Computed values

| formula | symmetry | theory | remark | bulk modulus K [GPa] |
|---|---|---|---|---|
| HfPtPdZn | I-4m2 | PET-OMAD-S (machine-learned potential) | - | 174 |
| Pt2CuLi | Pmmm | MACE-MPA-0 (machine-learned potential) | - | 115 |
| Ba2La2InGa3Al4 | I4mm | PBEsol | - | 34 |
| Mg4LaGa3 | P4/mmm | PET-MAD-S 1.6 (machine-learned potential) | - | 52 |
| Mg6Pd2Al | P-3m1 | PBEsol | - | 64 |
| Mg3RhCu2 | P4/mmm | PET-OMAD-S (machine-learned potential) | - | 83 |
| TiCrMo | Imma | HSE06 | - | 219 |
| HfTeH2 | I4mm | PET-OMat-S (machine-learned potential) | - | 80 |
| CsPbTlCl6 | P312 | PBEsol | - | 12 |
| In2Al2AsBi3 | P3m1 | PET-MAD-S 1.6+D3(BJ) (machine-learned potential) | - | 46 |
| BaAg2 | P6/mmm | HSEsol | - | 36 |
| Ta2Nb2CN | Imm2 | PBEsol | - | 229 |
| SrLa2SnO6 | R-3 | SevenNet-l3i5 (machine-learned potential) | - | 90 |
| Ti2SiN | R-3m | PET-OMAD-S (machine-learned potential) | - | 181 |
| Lu2ZrRh | P4/mmm | PET-OMat-S (machine-learned potential) | - | 82 |
| AuPdIn2 | Pm | SevenNet-0 (machine-learned potential) | doubtful | 72 |
| BaSrSn | F-43m | PBEsol | - | 24 |
| AgNi2In | P63/mmc | PBEsol | - | 139 |
| BaPdO3 | C2/m | PBEsol | - | 83 |
| ordered Hf0.5Ti0.5Fe5 | C2/m | PET-OMat-S (machine-learned potential) | - | 162 |
| Ba2SrPbS4 | P2/m | PBEsol | - | 51 |
| NaBaLaCl6 | P3 | PBEsol | - | 36 |
| Zr2VC3 | P-3m1 | HSE06 | - | 264 |
| delafossite ScCuO2 | R-3m | PBEsol | - | 148 |
| Sr2PtI | P21/m | PBEsol | - | 34 |
| AuGeP | R3m | BEEF-vdW | - | 64 |
| Sr2Si3Al5 | P-4m2 | PET-MAD-S 1.6 (machine-learned potential) | - | 65 |
| SrGdZn2Ga2 | P-3m1 | PET-OMat-S (machine-learned potential) | - | 47 |
| YPt2Zn | P4/mmm | PET-OMat-S (machine-learned potential) | - | 124 |
| W3Ni2 | C2/m | PBEsol | - | 291 |
| AlIn3SnO8 | Cm | PBEsol | - | 121 |
| Ca2BiBr | R-3m | optB88-vdW | - | 27 |